Calculations on Ba3SrIn4O10 in P42/mmc with DFT-r2SCAN yield a D_calc of 6.48 g cm⁻³, a signed distance to the hull of all other phases (positive above) of 51 meV/atom and a crystal binding energy relative to isolated atoms of 4.85 eV/atom.
With DFT-r2SCAN, we obtain for Li31MnO8SeCl15 in Pm a D_calc of 2.22 g cm⁻³, a signed distance to the hull of all other phases (positive above) of 26 meV/atom and a crystal binding energy relative to isolated atoms of 3.70 eV/atom.
With DFT-r2SCAN, we obtain for rhombohedral NaReN₂ in R3m a D_calc of 9.39 g cm⁻³, a signed distance to the hull of all other phases (positive above) of 11 meV/atom and a crystal binding energy relative to isolated atoms of 5.00 eV/atom.
With r²SCAN+rVV10, we obtain for orthorhombic Na₂Si₄O₉ in Ccc2 a D_calc of 2.40 g cm⁻³, a signed distance to the hull of all other phases (positive above) of 20 meV/atom and a crystal binding energy relative to isolated atoms of 5.98 eV/atom. Measurements on Na2Si4O9 (ertixiite, Pa-3) find a density of 2.35 g/cm³.